Calculated properties

We ran PET-OMat-S (machine-learned potential) on Cs2H6KN3 (Cm, #8) (remark: doubtful: the cell and its end members may not have kept one structure) and found that its excess enthalpy over a mechanical mixture of Cm CsH2N and Cm KH2N is 3.921 meV/atom.